First-principles data

| formula | system | theory | frequency of the lowest Γ-point optical mode (negative values denote imaginary frequencies) [cm-1] | ε<sub>∞</sub> (isotropic average) | n<sub>avg</sub> (long-wavelength limit, mean over directions) | optical anisotropy Δn (n<sub>e</sub> − n<sub>o</sub>) |
|---|---|---|---|---|---|---|
| 2H delafossite silver aluminum oxide | uniaxial strain ∥ [0001]: +1% | GGA-PBEsol | 53.29 | 5.991 | 2.448 | -0.137 |